Calculated properties

We ran r2SCAN on the Cu_Zn–H_i pair in zincite (ZnO) (charge +1, Cs symmetry, atom: the defect's H, with 1 O and 1 Cu as neighbours) and found that its on-site IFC along the stiffest principal axis (rest of the lattice fixed) is 44.0 eV/Å², its middle eigenvalue of the on-site force-constant matrix with all other atoms held fixed is 1.58 eV/Å², its smallest eigenvalue of the on-site force-constant matrix with all other atoms held fixed is 1.48 eV/Å² and its H − D isotopic difference in harmonic zero-point vibrational energy (ZPVE) is 83 meV. We ran r2SCAN on the Zr_Si–O_i pair in low quartz (SiO2) (charge 0, C1 symmetry, atom: the defect's O, with 1 O and 1 Zr as neighbours) and found that its on-site IFC along the stiffest principal axis (rest of the lattice fixed) is 25.0 eV/Å², its middle eigenvalue of the on-site force-constant matrix with all other atoms held fixed is 16.0 eV/Å² and its smallest eigenvalue of the on-site force-constant matrix with all other atoms held fixed is 1.48 eV/Å². When P on Si's site next to a vacancy of C in 3C-SiC (space group F-43m) (3C polytype, charge +2, C3v symmetry, atom: the defect's P, with 3 C as neighbours) is calculated with r2SCAN, the on-site IFC along the stiffest principal axis (rest of the lattice fixed) is 24.1 eV/Å², the middle eigenvalue of the on-site force-constant matrix with all other atoms held fixed is 24.0 eV/Å² and the smallest eigenvalue of the on-site force-constant matrix with all other atoms held fixed is 13.0 eV/Å². We ran r2SCAN on Be on C's site next to interstitial H in C (space group Fd-3m) (charge -1, Cs symmetry, atom: the defect's H, with 1 C and 1 Be as neighbours) and found that its on-site IFC along the stiffest principal axis (rest of the lattice fixed) is 28.4 eV/Å², its middle eigenvalue of the on-site force-constant matrix with all other atoms held fixed is 13.5 eV/Å², its smallest eigenvalue of the on-site force-constant matrix with all other atoms held fixed is 3.56 eV/Å² and its H − D isotopic difference in harmonic zero-point vibrational energy (ZPVE) is 99 meV. When the point defect C_Al in wurtzite AlN (space group P63mc) (charge -1, Cs symmetry, atom: the defect's C, with 3 N and 2 Al as neighbours) is calculated with r2SCAN, the on-site IFC along the stiffest principal axis (rest of the lattice fixed) is 22.3 eV/Å², the middle eigenvalue of the on-site force-constant matrix with all other atoms held fixed is 18.1 eV/Å² and the smallest eigenvalue of the on-site force-constant matrix with all other atoms held fixed is 15.6 eV/Å². When the C_O–Nb_Hf pair in m-HfO2 (charge +2, at a 3-fold site of O, C1 symmetry, atom: the defect's C, with 1 O, 1 Nb and 1 Hf as neighbours) is calculated with r2SCAN, the on-site IFC along the stiffest principal axis (rest of the lattice fixed) is 29.7 eV/Å², the middle eigenvalue of the on-site force-constant matrix with all other atoms held fixed is 18.1 eV/Å² and the smallest eigenvalue of the on-site force-constant matrix with all other atoms held fixed is 6.78 eV/Å². We ran r2SCAN on the H_i–N_i pair in hexagonal GaN (charge +1, C1 symmetry, atom: the defect's H, with 1 N as neighbours) and found that its on-site IFC along the stiffest principal axis (rest of the lattice fixed) is 35.1 eV/Å², its middle eigenvalue of the on-site force-constant matrix with all other atoms held fixed is 7.81 eV/Å², its smallest eigenvalue of the on-site force-constant matrix with all other atoms held fixed is 4.49 eV/Å² and its H − D isotopic difference in harmonic zero-point vibrational energy (ZPVE) is 99 meV. We ran r2SCAN on the O_i–O_i pair in β-Si3N4 (charge 0, C1 symmetry, atom: the defect's O with the shorter distance to its nearest Si, with 2 Si as neighbours) (remark: further local modes may be missing) and found that its on-site IFC along the stiffest principal axis (rest of the lattice fixed) is 42.1 eV/Å², its middle eigenvalue of the on-site force-constant matrix with all other atoms held fixed is 14.6 eV/Å² and its smallest eigenvalue of the on-site force-constant matrix with all other atoms held fixed is 11.6 eV/Å². We ran r2SCAN on the C_O–C_O pair in alpha-Al2O3 (space group R-3c) (charge +2, C1 symmetry, atom: one of the defect's two C, with 1 C and 3 Al as neighbours) and found that its on-site IFC along the stiffest principal axis (rest of the lattice fixed) is 77.2 eV/Å², its middle eigenvalue of the on-site force-constant matrix with all other atoms held fixed is 19.9 eV/Å² and its smallest eigenvalue of the on-site force-constant matrix with all other atoms held fixed is 12.5 eV/Å². We ran r2SCAN on the H_i–H_i pair in diamond cubic Si (space group Fd-3m) (charge 0, nearly D2d symmetry, atom: one of the defect's two H, with 1 H as neighbours) and found that its on-site IFC along the stiffest principal axis (rest of the lattice fixed) is 27.4 eV/Å², its middle eigenvalue of the on-site force-constant matrix with all other atoms held fixed is 1.29 eV/Å², its smallest eigenvalue of the on-site force-constant matrix with all other atoms held fixed is 0.83 eV/Å² and its H − D isotopic difference in harmonic zero-point vibrational energy (ZPVE) is 56 meV. When the C_O–N_O pair in ordered Hf0.5Zr0.5O2 (space group Pc) (polar orthorhombic phase, Hf and Zr in alternate (001) planes, charge +1, at a 4-fold site of O, C1 symmetry, atom: the defect's C, with 1 N, 2 Zr, 2 Hf and 2 O as neighbours) is calculated with r2SCAN, the on-site IFC along the stiffest principal axis (rest of the lattice fixed) is 48.1 eV/Å², the middle eigenvalue of the on-site force-constant matrix with all other atoms held fixed is 20.1 eV/Å² and the smallest eigenvalue of the on-site force-constant matrix with all other atoms held fixed is 6.59 eV/Å². We ran r2SCAN on the P_Ge–F_i pair in Ge-I (at the measured lattice, charge 0, C3v symmetry, atom: the defect's P, with 4 Ge as neighbours) (remark: the cell may be too small) and found that its on-site IFC along the stiffest principal axis (rest of the lattice fixed) is 10.7 eV/Å², its middle eigenvalue of the on-site force-constant matrix with all other atoms held fixed is 10.7 eV/Å² and its smallest eigenvalue of the on-site force-constant matrix with all other atoms held fixed is 8.68 eV/Å². When the C_O–N_O pair in c-In2O3 (charge +3, C1 symmetry, atom: the defect's C, with 1 N, 2 O and 1 In as neighbours) is calculated with r2SCAN, the on-site IFC along the stiffest principal axis (rest of the lattice fixed) is 73.1 eV/Å², the middle eigenvalue of the on-site force-constant matrix with all other atoms held fixed is 47.7 eV/Å² and the smallest eigenvalue of the on-site force-constant matrix with all other atoms held fixed is 22.5 eV/Å².